Computed values

Task: estimate the BEEF-vdW on rev-vdW-DF2 geometries result for an ordered monolayer of the alcohol C18H38O (R-OH → RO* + ½ H2, R = octadecyl) on (111) face of bare iridium (coverage 5.24 molecules nm⁻², 1 per surface cell) (remark: this kind of calculation missed its lab check; such changes were mostly too negative).
Answer: overlayer-induced change in work function ΔW -1.02 eV

Task: estimate the r2SCAN+rVV10 on rev-vdW-DF2 geometries result for an ordered monolayer of the thiol C7H8S (R-SH → RS* + ½ H2, R = benzyl) on bare NiAl(110) (3.46 molecules per nm², 2 per cell) (remark: this kind of calculation missed its lab check; such changes were mostly too negative).
Answer: overlayer-induced change in work function ΔW -1.11 eV

Q: What does r2SCAN+rVV10 on rev-vdW-DF2 geometries give for an ordered monolayer of the aminosilane C8H21NSi (O-H* + R-SiMe2(NMe2) → O-SiMe2R* + HNMe2, R = butyl) on 4H-SiC(0001) with one OH on every top-layer Si atom (coverage 2.44 molecules nm⁻², 1 per surface cell) (remark: this kind of calculation missed its lab check; on the hexagonally stacked one of this polytype's two terraces; such changes were mostly too negative; the uncoated slab has two close forms, which differ in work function)?
A: The ΔWF upon coating (vacuum-level offset, band bending not included) is -0.23 eV.

Q: What does optB88-vdW on rev-vdW-DF2 geometries give for an ordered monolayer of the carboxylic acid C9H18O2 (R-COOH → RCOO* + ½ H2, R = octyl) on bare (0001) surface of θ-TaN ending in an Ta layer (coverage 3.84 molecules nm⁻², 2 per surface cell) (remark: this kind of calculation missed its lab check; such changes were mostly too negative; noisy by about 0.05 eV; a carboxylate has bent over, and binds through its carbon too)?
A: The overlayer-induced change in work function ΔW is -2.31 eV.

Task: estimate the BEEF-vdW on rev-vdW-DF2 geometries result for an ordered monolayer of the thiol C12H26S (R-SH → RS* + ½ H2, R = dodecyl) on bare (110) surface of RuAl (coverage 3.19 molecules nm⁻², 2 per surface cell) (remark: this kind of calculation missed its lab check; r2SCAN+rVV10's magnetism here may be an artefact; such changes were mostly too negative).
Answer: overlayer-induced change in work function ΔW -1.08 eV

Q: What does rev-vdW-DF2 give for an ordered monolayer of the carboxylic acid C7H5F9O2 (R-COOH → RCOO* + H*, R = 1H,1H,2H,2H-perfluorohexyl, H* on a surface anion) on bare anatase TiO2(101) slab (coverage 2.58 molecules nm⁻², 1 per surface cell) (remark: this kind of calculation missed its lab check; such changes were mostly too negative)?
A: The ΔWF upon coating (vacuum-level offset, band bending not included) is 0.04 eV.

Q: What does optB88-vdW on rev-vdW-DF2 geometries give for an ordered monolayer of the sulfonic acid C18H38O3S (R-SO3H → RSO3* + ½ H2, R = octadecyl) on (111) face of bare rhodium (coverage 3.22 molecules nm⁻², 1 per surface cell) (remark: this kind of calculation missed its lab check; such changes were mostly too negative; noisy by about 0.05 eV)?
A: The overlayer-induced change in work function ΔW is -0.20 eV.

Q: What does BEEF-vdW on rev-vdW-DF2 geometries give for an ordered monolayer of the alkyne C6H10 (R-C≡CH → RCC* + ½ H2, R = butyl) on (111) face of bare silver (coverage 4.63 molecules nm⁻², 1 per surface cell) (remark: this kind of calculation missed its lab check; such changes were mostly too negative)?
A: The overlayer-induced change in work function ΔW is -1.41 eV.

Task: estimate the BEEF-vdW on rev-vdW-DF2 geometries result for an ordered monolayer of the thiol C2H6S (R-SH → RS* + H*, R = ethyl, H* on a surface anion) on bare wurtzite ZnO(10-10) (4.47 molecules per nm², 3 per cell) (remark: this kind of calculation missed its lab check; such changes were mostly too negative).
Answer: ΔWF upon coating (vacuum-level offset, band bending not included) -0.71 eV

Task: estimate the BEEF-vdW on rev-vdW-DF2 geometries result for an ordered monolayer of the carboxylic acid C11H5F17O2 (R-COOH → RCOO* + ½ H2, R = 1H,1H,2H,2H-perfluorodecyl) on (0001) face of bare rhenium (coverage 2.54 molecules nm⁻², 1 per surface cell) (remark: this kind of calculation missed its lab check; such changes were mostly too negative).
Answer: overlayer-induced change in work function ΔW 0.21 eV

Task: estimate the r2SCAN+rVV10 on rev-vdW-DF2 geometries result for an ordered monolayer of the phosphonic acid C8H19O3P (R-PO(OH)2 → RPO3H* + ½ H2, R = octyl) on bare WC(0001), ending in W (coverage 3.9 molecules nm⁻², 2 per surface cell) (remark: this kind of calculation missed its lab check; such changes were mostly too negative).
Answer: overlayer-induced change in work function ΔW -2.85 eV

Task: estimate the r2SCAN+rVV10 on rev-vdW-DF2 geometries result for an ordered monolayer of the phosphonic acid C11H25O3P (R-PO(OH)2 → RPO3H* + ½ H2, R = undecyl) on (110) face of bare tantalum (coverage 5.21 molecules nm⁻², 2 per surface cell) (remark: this kind of calculation missed its lab check; such changes were mostly too negative).
Answer: overlayer-induced change in work function ΔW -2.99 eV

Task: estimate the optB88-vdW on rev-vdW-DF2 geometries result for an ordered monolayer of the thiol C11H24OS (R-SH → RS* + ½ H2, R = 11-hydroxyundecyl) on (111) face of bare platinum (coverage 3.75 molecules nm⁻², 1 per surface cell) (remark: this kind of calculation missed its lab check; such changes were mostly too negative; noisy by about 0.05 eV).
Answer: overlayer-induced change in work function ΔW -2.20 eV

Task: estimate the r2SCAN+rVV10 on rev-vdW-DF2 geometries result for an ordered monolayer of the sulfonic acid C6H6O3S (R-SO3H → RSO3* + H*, R = phenyl, H* on a surface anion) on pristine α-Al2O3(1-102) (coverage 2.74 molecules nm⁻², 2 per surface cell) (remark: this kind of calculation missed its lab check; such changes were mostly too negative).
Answer: ΔWF upon coating (vacuum-level offset, band bending not included) -0.78 eV

Q: What does r2SCAN+rVV10 on rev-vdW-DF2 geometries give for an ordered monolayer of the thiol C6H6S (R-SH → RS* + H*, R = phenyl, H* on a surface anion) on bare (10-10) surface of GaN (coverage 2.43 molecules nm⁻², 2 per surface cell) (remark: this kind of calculation missed its lab check; such changes were mostly too negative)?
A: The ΔWF upon coating (vacuum-level offset, band bending not included) is -0.64 eV.

Task: estimate the optB88-vdW on rev-vdW-DF2 geometries result for an ordered monolayer of the phosphonic acid C6H7O3P (R-PO(OH)2 → RPO3H* + H*, R = phenyl, H* on a surface anion) on bare rutile GeO2(110) (coverage 4.2 molecules nm⁻², 3 per surface cell) (remark: this kind of calculation missed its lab check; sensitive to the slab's thickness; such changes were mostly too negative; not every molecule is bonded to the surface; protons moved, so the layer isn't quite the equation's product).
Answer: ΔWF upon coating (vacuum-level offset, band bending not included) -3.04 eV